DFT results

When (V, Li) co-doped rutile TiO2 with 3 V and 1 Li on Ti sites in 16 formula units (lowest-energy config. found, stress σ = 0, s.g. P1) is calculated with DFT-PBEsol (remark: not checked against measurements), the lowest zone-center optical phonon (48-atom cell, no LO-TO splitting) is 61 cm-1 and the highest zone-center optical phonon (48-atom cell, no LO-TO splitting) is 923 cm-1.